First-principles data

formula; case; method; remark; IAO atomic charge of silicon in the electronic ground state [e]
SiO₂-on-silicon system with (001) substrate orientation; "Si atom (bonded to 1 O at 1.69 Å and 3 Si at 2.35 to 2.36 Å; 1.7 Å from the defect's centre; 0.7 Å into the Si from the interface) at a regular Si-Si bond with added F (charge -1; 0.3 Å into the amorphous SiO2 from the interface) in a stack"; hybrid DFT (HSE06); "one small model of the interface; the passivant doesn't stay bonded at the defect"; 0.47
4H-SiC with SiO₂ films on its polar faces; "Si atom (bonded to 3 O at 1.62 to 1.67 Å and 1 Si at 2.49 Å; 1.3 Å from the defect's centre; 4.6 Å into the amorphous SiO2 from the interface at the C face (000-1) of 4H-SiC) at an O vacancy (charge 0; 4.3 Å into the amorphous SiO2 from the interface at the C face (000-1) of 4H-SiC) in a stack"; hybrid DFT (HSE06); one small model of the interface; 1.43
pseudomorphic Si₀.₅Ge₀.₅/Si(001); "Si atom (bonded to 2 Si at 2.35 to 2.41 Å and 1 Ge at 2.40 Å; 2.1 Å from the defect's centre; 6.2 Å into the Si0.5Ge0.5 from the interface) at a Ge vacancy (charge -1; spin moment 1 μB; 4.9 Å into the Si0.5Ge0.5 from the interface) in a stack"; hybrid DFT (HSE06); one small model of the interface; -0.10